crystal; symmetry; method; result
monoclinic Cu7Al3; C2/m; r2SCAN meta-GGA; "elastic constant (C44) 102 GPa; elastic constant (C55) 33.0 GPa; elastic constant (C66) 88.6 GPa; elastic constant (C15) 27.2 GPa; elastic constant (C25) 16.8 GPa; elastic constant (C35) -43.6 GPa"
ZnBeSe2; Pna21; r2SCAN meta-GGA; "elastic constant (C11) 128 GPa; elastic constant (C12) 48.8 GPa; elastic constant (C13) 33.5 GPa; elastic constant (C22) 131 GPa; elastic constant (C23) 35.0 GPa; elastic constant (C33) 153 GPa"
tetragonal Nb2WB2; P4/mbm; r2SCAN meta-GGA; "elastic constant (C11) 579 GPa; elastic constant (C12) 122 GPa; elastic constant (C13) 166 GPa; elastic constant (C33) 503 GPa; elastic constant (C44) 222 GPa; elastic constant (C66) 186 GPa"
monoclinic Sc3Zn4In2; C2/m; r2SCAN meta-GGA; "elastic constant (C11) 132 GPa; elastic constant (C12) 48.5 GPa; elastic constant (C13) 37.2 GPa; elastic constant (C22) 157 GPa; elastic constant (C23) 56.2 GPa; elastic constant (C33) 155 GPa"
Y3Au3Bi4; I-43d; r2SCAN+rVV10; "elastic constant (C11) 130 GPa; elastic constant (C12) 56.3 GPa; elastic constant (C44) 40.6 GPa"
monoclinic Y2ZnTiO6; P2_1/c; r2SCAN meta-GGA; "elastic constant (C11) 296 GPa; elastic constant (C12) 135 GPa; elastic constant (C13) 127 GPa; elastic constant (C22) 312 GPa; elastic constant (C23) 153 GPa; elastic constant (C33) 240 GPa"
orthorhombic K2RuO3(OH)2; P2_12_12_1; r2SCAN meta-GGA; "elastic constant (C11) 56.1 GPa; elastic constant (C12) 19.3 GPa; elastic constant (C13) 26.9 GPa; elastic constant (C22) 56.5 GPa; elastic constant (C23) 16.7 GPa; elastic constant (C33) 41.7 GPa"
monoclinic tin(II) iodide; C2/m; r2SCAN+rVV10; elastic constant (C46) -1.6 GPa